* Li2BaMnV2O8 [P-3]: Boltzmann equation in r2SCAN+U coherence fraction κC/κL at 300 K (r2SCAN+U, BTE) 10.49 %, mean fractional linewidth ⟨Γ/ω⟩ at T = 300 K from the r2SCAN+U phonon Boltzmann equation 2.29 %
* WMo2O6 [P42/mnm]: Boltzmann equation in r2SCAN+U coherence fraction κC/κL at 300 K (r2SCAN+U, BTE) 1.43 %, r2SCAN+U average phonon linewidth-to-frequency ratio at 300 K 0.8 %
* CrPrTeO6 [P-31c, #163]: Boltzmann equation in r2SCAN+U coherence fraction κC/κL at 300 K (r2SCAN+U, BTE) 4.24 %, mean fractional linewidth ⟨Γ/ω⟩ at T = 300 K from the r2SCAN+U phonon Boltzmann equation 0.98 %
* Mo2La5O12 [C2, #5]: Boltzmann equation in r2SCAN+U coherence fraction κC/κL at 300 K (r2SCAN+U, BTE) 10.53 %, mean fractional linewidth ⟨Γ/ω⟩ at T = 300 K from the r2SCAN+U phonon Boltzmann equation 2.82 %